Simulation summary

## Ba5Pt2O9 (P321), V_Ba, lattice site 1a (0 0 0), growth environment most favourable for its incorporation
r2SCAN with HSE06 band edges results
remark: further charges may be stable
formation energy with Fermi level in mid gap: -0.49 eV

## InAlSb2 (P-4m2), (112) slab, outermost layer InAlSb2, subsurface InAlSb2, from the bulk band edges
r2SCAN+rVV10 results
electron affinity: 3.84 eV

## GaAlF4 (C2/m)
r2SCAN+rVV10 results
exfoliation energy: 16.3 meV/Å²
exfoliation energy: 34 meV/atom
exfoliation energy without relaxing the layer: 22.8 meV/Å²
layer ionisation energy: 6.55 eV

## Li3TiF6 (C2/c), (310) slab, outermost layer Li, subsurface Li2F3, 3 F, Li and LiF2
r2SCAN+U results
moment within spheres of topmost atoms (Ti): 0.69 μB

## MgAl2S4 (R-3m), S_i
r2SCAN+rVV10 with HSE06 band edges results
remark: further charges may be stable
transition level above valence band (0/-2): 1.88 eV
transition level below conduction band (0/-2): 1.10 eV

## InGaZnO4 (P2/m), (V_Zn–H_i) defect complex, ordered alloy
r²SCAN results
remark: the host may rearrange around v_Zn–H_i(+1)
transition level above valence band (+1/-1): -0.18 eV

## Zn3In2Se6 (R3), Se_Zn
r2SCAN+rVV10 with HSE06 band edges results
remark: further charges may be stable
transition level above valence band (+2/+1): 0.10 eV
transition level below conduction band (+2/+1): 1.78 eV
transition level above valence band (+1/0): 0.45 eV
transition level below conduction band (+1/0): 1.44 eV
transition level above valence band (0/-2): 1.55 eV
transition level below conduction band (0/-2): 0.34 eV

## WMoS4 (P-6m2), Nb_Mo, in the growth limit that most favours this defect
r2SCAN+rVV10 with HSE06 band edges results
formation energy with Fermi level in mid gap: -0.30 eV

## hexagonal InGaO3, (10-10) slab, outermost layer GaO2, subsurface In2O2
r²SCAN results
outer atoms move out from slab middle (Ga): -0.24 Å
outer atoms move out from slab middle (O): 0.10 Å

## K3AlAs2 (P-1), V_Al, lattice site 2i, frac. coords [0.43, 0.28, 0.08]
r2SCAN+rVV10 with HSE06 band edges results
remark: further charges may be stable
transition level above valence band (+1/-1): 0.56 eV
transition level below conduction band (+1/-1): 0.59 eV
transition level above valence band (-1/-2): 1.07 eV
transition level below conduction band (-1/-2): 0.08 eV

## TeSe5 (C2), I_Se, Wyckoff position 4c at (0.11, 0.61, 0.34), growth conditions giving the defect its lowest formation energy
r2SCAN+rVV10 with HSE06 band edges results
formation energy with Fermi level in mid gap: 1.87 eV

## MgMnIn4Se8 (R3m), (0001) slab, outermost layer 1.5 Se (out of 4 Se), subsurface In
r2SCAN+rVV10 results
work function: 5.77 eV

## Ni1.833Zn1.167V2O8 (Cmce), random alloy
r2SCAN+U results
formation energy: -1.97 eV/atom

## MnFe3B4 (Pm), (012) slab, outermost layer 2 B, subsurface 2 Fe and, on the other side, outermost layer 2 B, subsurface MnFe
r²SCAN results
mean surface energy: 2.13 J/m²
mean tensile surface stress averaged over directions: 5.1 N/m

## ThNF (R-3m), N_i
r2SCAN with HSE06 band edges results
unpaired electrons (charge 0): 1
unpaired electrons (charge -1): 0.00
unpaired electrons (charge -3): 0.00

## diamond cubic Si (Fd-3m), (Au_Si–C_Si) defect complex
r²SCAN results
remark: at or just beyond a band edge in HSE06
transition level above valence band (-1/-2): 0.94 eV

## HfxZr1−xS2 (x = 0.886) (P-3m1), configurationally random alloy
HSE results
gaps to the conduction edge at other points (M): 1.95 eV
gaps to the conduction edge at other points (near k = (0, 0.29, 0.26)): 2.19 eV

## RuSi4P4 (P1), C on P's site, site 1a at 0.77 0.64 0.56, in the growth that favours it most
r2SCAN with HSE06 band edges results
formation energy with Fermi level at valence band top (charge +1): 2.64 eV
formation energy with Fermi level at valence band top (charge 0): 2.42 eV
formation energy with Fermi level at valence band top (charge -1): 2.48 eV

## monoclinic BaMo2TeO9, (100) slab, outermost layer O (out of 3 O), subsurface 2 O (out of 3 O) and Mo2O, from the bulk band edges
r²SCAN results
ionization potential: 8.47 eV

## ZrTeS (P-3m1), configurationally random alloy
r2SCAN+rVV10 results
volume: 27.9 Å³/atom

## La6Mg5Ga (Cmmm), (001) slab, outermost layer a half-occupied layer of Mg, subsurface 3 La
r²SCAN results
tensile surface stress averaged over directions: 0.9 N/m

## diamond-cubic Ge, He_i diffusion, neutral charge state
r²SCAN results
migration barrier (in all three dimensions): 0.62 eV

## 15R-ZnS, Zn_i
r2SCAN with HSE06 band edges results
transition level above valence band (+2/+1): 2.25 eV
transition level below conduction band (+2/+1): 1.17 eV
transition level above valence band (+1/0): 2.36 eV
transition level below conduction band (+1/0): 1.06 eV

## β-K2CO3, Cl_O, 8f site at (0.17, 0.4, 0.69), most favorable growth conditions for the defect
r2SCAN with HSE06 band edges results
formation energy with Fermi level at valence band top (charge +1): 0.44 eV
formation energy with Fermi level at valence band top (charge 0): 3.15 eV
formation energy with Fermi level at valence band top (charge -1): 6.66 eV